Computed values

Q: What does r2SCAN+U give for Ni2Ge3O8 (space group R-3m, no. 166)?
A: The formation energy from the elements is -1.64 eV per atom.

Q: What does optB86b-vdW give for BaSe2 (barium diselenide) (space group P6_3/mmc, no. 194)?
A: The formation energy from the elements is -1.25 eV per atom.

Task: estimate the HSE06 result for Cs2Hg2ZnSnSb4 (space group P3m1, no. 156).
Answer: formation energy from the elements -0.25 eV per atom

Task: estimate the r2SCAN result for V4N3 (space group I4/mmm, no. 139).
Answer: formation energy from the elements -1.15 eV per atom

Task: estimate the r2SCAN result for Mg15Ti2O14NF4 (space group P-3m1, no. 164).
Answer: formation energy from the elements -3.02 eV per atom

Q: What does optB86b-vdW give for NaPt2S3 (space group R-3m)?
A: The formation energy from the elements is -0.63 eV per atom.

Task: estimate the rev-vdW-DF2 result for Hg3S2O7 (space group C2/c, no. 15).
Answer: formation energy from the elements -0.95 eV per atom

Task: estimate the r2SCAN result for W5Re3 (space group P-4m2, no. 115).
Answer: formation energy from the elements 0.04 eV per atom

Q: What does HSE06 give for CuMg4V3O12 (space group I-42d)?
A: The formation energy from the elements is -2.48 eV per atom.

Task: estimate the r2SCAN result for Ga2Al3Ge10P5 (space group Pmm2, no. 25).
Answer: formation energy from the elements -0.30 eV per atom

Q: What does r2SCAN give for LiSc5Zr3N9 (space group Fmm2)?
A: The formation energy from the elements is -2.00 eV per atom.

Q: What does r2SCAN+rVV10 give for LiAgSc2S4 (space group Imma)?
A: The formation energy from the elements is -1.72 eV per atom.